When the aqueous cleavage of the Si-N bond of Si(SiH3)2(NH2)-NHSiH3 (a cluster model of silicon-rich nitride) by HF (3 further explicit waters, etchant at 1 mol/L, associative path) is calculated with ωB97M-V/SMD//B3LYP-D4 (remark: this method missed its lab check; no saddle was found, so a constrained structure stands in for it), the electronic energy of the third transition state relative to the separated reactants (Si-N breaks) is -54.2 kJ/mol.

We ran ωB97M-V/SMD//B3LYP-D4 on Si–C bond cleavage in Si(OH)3-CH2Si(OH)3 (SiC or SiCO cluster model) via acid hydrolysis with H3O⁺ in water (3 extra explicit H2O, [etchant] = 1 M, dissociative mechanism) (remark: this method missed its lab check; no saddle was found, so a constrained structure stands in for it; probably too high, as the hydronium must stay beside the bond) and found that its electronic energy of the third transition state relative to the separated reactants (Si-O forms and H transfer) is 85.4 kJ/mol.